Calculated properties

Fe<sub>2</sub>CuBe<sub>3</sub> (#194)
functional: r2SCAN
mean atomic volume: 9 Å^3/atom